compound & space group & functional & formation enthalpy [eV/atom] \\
\hline
copper gallium selenide (Cu3Ga7Se12) & Cm, no. 8 & r2SCAN meta-GGA & -0.6 \\
Fe3Pt & Cmcm & r2SCAN meta-GGA & -0.2 \\
ScMn3Rh3P4 & P-6m2 & r2SCAN meta-GGA & -0.9 \\
Gd3AsS2 & P-3m1, no. 164 & r2SCAN meta-GGA & -2.1 \\
silver lead fluoride (Ag2PbF4) & I4_1/amd, no. 141 & r2SCAN meta-GGA & -1.7 \\
francium platinum antimonide (Fr2PtSb2) & Cmcm, no. 63 & r2SCAN+rVV10 & -0.6 \\
calcium phosphide (CaP15) & P-1, no. 2 & r2SCAN+rVV10 & -0.2 \\
PbMn2I8 & C2/m & r2SCAN+U+rVV10 & -0.5 \\
C2H6N4O & P2_1/c, no. 14 & r2SCAN+rVV10 & -0.4 \\
ScZrIn intermetallic & P6_3/mmc, no. 194 & r2SCAN meta-GGA & -0.4 \\
barium gold aluminum selenide (BaAu2AlSe4) & I222, no. 23 & r2SCAN+rVV10 & -0.9 \\
Na2Cu7O2(SeO3)4Cl4 & P-1, no. 2 & r2SCAN meta-GGA & -1.0 \\